Within r²SCAN with HSE06 band edges, interstitial Ti in LiNbO3-type MgTiO3 (R3c) (in the growth that favours it most) (remark: further charges may be stable) is found to have a formation energy E_f of the defect with charge +4 for a Fermi level at the top of the valence band of -13.09 eV.
Within r²SCAN, Y3Pt2Zn9 (Immm) is found to have an EFG tensor eigenvalue V_zz for Pt of -19.7 ×10²¹ V/m² and a η of the EFG at Pt of 0.91.
Within HSE06 with spin–orbit coupling, hole transport in magnesium zinc tin oxide MgZnSnO4 (#74) is found to have a thermopower at 900 K for a doping level of 1e+18 cm⁻³ of 884 μV K⁻¹, a thermopower at 900 K for a doping level of 1e+19 cm⁻³ of 685 μV K⁻¹, a thermopower at 900 K for a doping level of 1e+20 cm⁻³ of 487 μV K⁻¹ and a thermopower at 900 K for a doping level of 1e+21 cm⁻³ of 292 μV K⁻¹.
Within r²SCAN, Ta4W3Fe (Pmmm) is found to have an AFM ordering temperature (T_N) of 184 K, a molecular-field ordering temperature of 325 K, a Θ_CW of 183 K, a spin-wave bandwidth of 211 meV and a maximum magnon velocity of 33 km/s.
GaAl3N4 (Pmn21) was studied in r²SCAN, where its NLO coefficient d_powder equals 1.01 pm/V, its maximum second-order NLO coefficient d for co-polarized fundamental and SH waves equals 1.60 pm/V and its Miller's ratio equals 0.024 pm/V.
Within r²SCAN with spin–orbit coupling, Ca2AgFeO3Se (P4/nmm) is found to have an orbital magnetic moment of iron with spins along c of 0.016 μB and a μ_orb of Fe (spins ∥ [110]) of 0.017 μB.
the rubidium lithium mercury fluoride Rb3LiHg2F9 (#164) was studied in r²SCAN, where its T_C equals 95 K.
MnPdGe (P-62m) was studied in r²SCAN with spin–orbit coupling, where its orbital magnetic moment of manganese with spins along c equals 0.011 μB, its orbital magnetic moment of palladium with spins along c equals 0.002 μB and its m_L(Mn) with spins along the a direction equals 0.011 μB.